DFT results

- adsorbed C2H5 on the (10-11) surface of ruthenium, cell cross-section 0.93 nm^2: rev-vdW-DF2 work function Φ at 4.3 nm⁻² 3.51 eV, Δq_Bader per adsorbate (mean, negative for electron gain) at 4.3 nm⁻² -0.33 e, work function Φ at 5.4 nm⁻² 3.56 eV, Δq_Bader per adsorbate (mean, negative for electron gain) at 5.4 nm⁻² -0.31 e, work function Φ at 6.5 nm⁻² 3.80 eV, Δq_Bader per adsorbate (mean, negative for electron gain) at 6.5 nm⁻² -0.27 e
- hexagonal osmium in #194, substrate-free layer, 0.22 nm thick, parallel to the (0001) plane, 1-atom-thick layer: RPBE on rescaled r2SCAN geometries (remark: this method missed its lab check on elements' work functions; the relaxation wasn't fully converged) workfunction ϕ 5.57 eV
- clean (110) surface of NiAl, 0.92 nm^2 surface supercell: rev-vdW-DF2//r2SCAN+rVV10 vacuum level relative to the Fermi level 4.89 eV
- OH on CoSi(100) with mixed Co/Si termination, cell cross-section 1.17 nm^2: rev-vdW-DF2 (remark: the surface itself rearranges) work function Φ at 6.8 nm⁻² 4.55 eV, Δq_Bader per adsorbate (mean, negative for electron gain) at 6.8 nm⁻² -0.78 e, work function Φ at 8.5 nm⁻² 4.15 eV, Δq_Bader per adsorbate (mean, negative for electron gain) at 8.5 nm⁻² -0.78 e, work function Φ at 13.7 nm⁻² 4.88 eV, Δq_Bader per adsorbate (mean, negative for electron gain) at 13.7 nm⁻² -0.71 e
- cubic aluminum in #225, substrate-free layer, 0.71 nm thick, parallel to the (110) plane, thickness of 5 atomic planes: RPBE on rescaled r2SCAN geometries (remark: this method missed its lab check on elements' work functions) workfunction ϕ 3.94 eV
- Al-terminated Al3Ti(110) with an adlayer of Br atoms, cell cross-section 1.4 nm^2: rev-vdW-DF2 (remark: the surface itself rearranges; at best metastable in rev-vdW-DF2; may be far too high, as forms that rebuild the surface were set aside) work function Φ at 9.3 nm⁻² 5.41 eV, Δq_Bader per adsorbate (mean, negative for electron gain) at 9.3 nm⁻² -0.76 e
- hexagonal tantalum nitride in #187, substrate-free layer, 0.73 nm thick, parallel to the (11-20) plane, thickness of 5 atomic planes: PBEsol on rescaled r2SCAN geometries (remark: this method missed its lab check on elements' work functions) workfunction ϕ 4.49 eV
- cubic rhodium in #225, substrate-free layer, 0.76 nm thick, parallel to the (100) plane, 4 atomic layers thick, top surface covered by an ordered oxygen overlayer at 6.9 atoms nm⁻²: PBEsol on rescaled r2SCAN geometries (remark: this method missed its lab check on elements' work functions) average work function of the top and bottom surfaces 5.36 eV